{"formula": "K5AuP2", "sg": "P6_3/mmc, no. 194", "case": "hydrogen interstitial", "xc": "DD-RSH-CAM", "(-/+) transition level above the valence band [eV]": 1.19, "(-/+) transition level below the conduction band [eV]": 0.51}
{"formula": "wurtzite gallium(III) nitride", "case": "substitutional phosphorus impurity at the nitrogen site next to interstitial nitrogen", "xc": "r²SCAN", "binding energy of the complex for (P_N–N_i)^{+} formed from P_N^{0} + N_i^{+} (energy released on pairing) [eV]": -0.01, "binding energy of the complex for (P_N–N_i)^{0} formed from P_N^{0} + N_i^{0} (energy released on pairing) [eV]": 0.36, "binding energy of the complex for (P_N–N_i)^{-} formed from P_N^{0} + N_i^{-} (energy released on pairing) [eV]": 0.11}